DFT results

According to r2SCAN+rVV10, tetragonal ZrO2:Ge,Ti (P42/nmc, 6.25% Ge and 6.25% Ti relative to all cations) (no applied stress, one SQS realization with cell contents Zr28Ge2Ti2O64) (remark: this method missed its lab check; the polar phase is strongly distorted) has a relative energy (polar Pca2_1 phase = 0) of -18.5 meV per formula unit.
According to HSE06 on r2SCAN+rVV10 geometries, monoclinic (P21/c) HfO2 with Mg on 6.25% of the cation sites and Mo on 6.25% of the cation sites (stress-free, one quasi-random Hf28Mg2Mo2O64 cell) (remark: not checked against measurements) has a relative energy (polar Pca2_1 phase = 0) of -59.3 meV per formula unit.
At the r2SCAN+rVV10 level, tetragonal Hf0.5Zr0.5O2:Y,W (P42/nmc, 12.5% Y and 6.25% W relative to all cations) (no applied stress, one SQS realization with cell contents Hf13Zr13Y4W2O64) (remark: this method missed its lab check; the tetragonal cell is distorted, and is tetragonal only on average) shows a relative energy (polar Pca2_1 phase = 0) of -10.3 meV per formula unit.
According to LDA, t-phase HfO2 (P42/nmc) doped with 3.12% La (cation-site basis) and 1.56% H (anion-site basis) (no applied stress, one SQS realization with cell contents Hf31LaO63H) (remark: the same calculation in r2SCAN+rVV10 missed its lab check) has a relative energy (polar Pca2_1 phase = 0) of 69.7 meV per formula unit.
According to r2SCAN+rVV10, nonpolar orthorhombic Pbcn Hf0.5Zr0.5O2 co-doped with 3.12% La on the cation sublattice and 1.56% H on the anion sublattice (no applied stress, one SQS realization with cell contents Zr16Hf15LaO63H) (remark: not checked against measurements) has a relative energy (polar Pca2_1 phase = 0) of 87.2 meV per formula unit.
According to LDA, t-phase Hf0.5Zr0.5O2 (P42/nmc) doped with 6.25% La (cation-site basis) and 3.12% Cl (anion-site basis) (no applied stress, one SQS realization with cell contents Hf15Zr15La2O62Cl2) (remark: the same calculation in r2SCAN+rVV10 missed its lab check; the tetragonal cell is distorted, and is tetragonal only on average) has a relative energy (polar Pca2_1 phase = 0) of 20.8 meV per formula unit.
According to LDA, antipolar HfO2 (orthorhombic, Pbca, No. 61) with site occupancies of 3.12% Sc (cation) and 1.56% H (anion) (no applied stress, one SQS realization with cell contents Hf31ScO63H) (remark: not checked against measurements) has a relative energy (polar Pca2_1 phase = 0) of -17.1 meV per formula unit.
At the LDA level, antipolar orthorhombic (Pbca) ZrO2 with Na on 6.25% of the cation sites and compensating vacancies on 4.69% of the O sites (stress-free, one quasi-random Zr30Na2O61 cell) (remark: not checked against measurements) shows a relative energy (polar Pca2_1 phase = 0) of -23.4 meV per formula unit.
According to r2SCAN+rVV10, tetragonal HfO2:Sr,Nb (P42/nmc, 6.25% Sr and 12.5% Nb relative to all cations) (no applied stress, one SQS realization with cell contents Hf26Nb4Sr2O64) (remark: this method missed its lab check; the tetragonal cell is distorted, and is tetragonal only on average) has a relative energy (polar Pca2_1 phase = 0) of 25.9 meV per formula unit.
At the r2SCAN level, tetragonal HfO2:Sr,W (P42/nmc, 6.25% Sr and 6.25% W relative to all cations) (no applied stress, one SQS realization with cell contents Hf28Sr2W2O64) (remark: the same calculation in r2SCAN+rVV10 missed its lab check; the tetragonal cell is distorted, and is tetragonal only on average) shows a relative energy (polar Pca2_1 phase = 0) of 3.8 meV per formula unit.
According to r2SCAN, monoclinic (P21/c) HfO2 with Al on 6.25% of the cation sites and V on 6.25% of the cation sites (stress-free, one quasi-random Hf28Al2V2O64 cell) (remark: not checked against measurements) has a relative energy (polar Pca2_1 phase = 0) of -48.7 meV per formula unit.
According to LDA, tetragonal (P42/nmc) Hf0.5Zr0.5O2 with Sc on 9.38% of the cation sites and P on 9.38% of the cation sites (stress-free, one quasi-random Hf13Zr13Sc3P3O64 cell) (remark: the same calculation in r2SCAN+rVV10 missed its lab check; the tetragonal cell is distorted, and is tetragonal only on average) has a relative energy (polar Pca2_1 phase = 0) of -134.3 meV per formula unit.